First-principles data

Compound  Theory  Remark  log₁₀ of the forward rate constant k$_{f}$ (s⁻¹) at 200 °C  log₁₀ of the forward rate constant k$_{f}$ (s⁻¹) at 300 °C  log₁₀ of the forward rate constant k$_{f}$ (s⁻¹) at 400 °C  log10 of the reverse reaction rate per site in s⁻¹ at unit coverages and 300 °C
elementary step MoO$_{2}$(C$_{2}$H$_{5}$)Br* + * → MoO$_{2}$Br* + C$_{2}$H$_{5}$* on Mo(110)  harmonic transition-state theory on rev-vdW-DF2  this method missed its lab check on barriers  8.0  8.9  9.5  6.5